Calculated properties

r2SCAN gives K4LiSn2N3 [P212121] a largest atomic moment of 0.27 μB, a magnetisation of 0.00 T and a lead of parallel spins over the best other order of -4 meV per magnetic atom.

r2SCAN gives SrRhAl [#129] (remark: the magnetic order is undecided) a largest atomic moment of 0.11 μB, a magnetisation of 0.01 T and a size of the spin polarisation at Fermi level of 4 %.

r2SCAN predicts that CrTiO4 [#65] has a largest atomic moment of 1.84 μB, a magnetisation of 0.39 T, a size of the spin polarisation at Fermi level of 100 % and a lead of parallel spins over the best other order of 24 meV per magnetic atom.

r2SCAN+U predicts that SrFe2O5 [#55] has a largest atomic moment of 3.33 μB, a magnetisation of 0.00 T and a lead of parallel spins over the best other order of -84 meV per magnetic atom.

r2SCAN gives TiIn2Sn [#64] a largest atomic moment of 0.64 μB, a magnetisation of 0.00 T, a size of the spin polarisation at Fermi level of 0.00 % and a lead of parallel spins over the best other order of -13 meV per magnetic atom.

r2SCAN+U gives NiPd2O3 [#15] a largest atomic moment of 1.59 μB, a magnetisation of 0.00 T and a lead of parallel spins over the best other order of -12 meV per magnetic atom.

r2SCAN+rVV10 gives Co2Sc2Se5 [#36] a largest atomic moment of 2.39 μB, a magnetisation of 0.00 T and a lead of parallel spins over the best other order of -83 meV per magnetic atom.

r2SCAN predicts that Nb7O17 [#15] (remark: the magnetic order is undecided) has a largest atomic moment of 0.23 μB, a magnetisation of 0.04 T and a size of the spin polarisation at Fermi level of 63 %.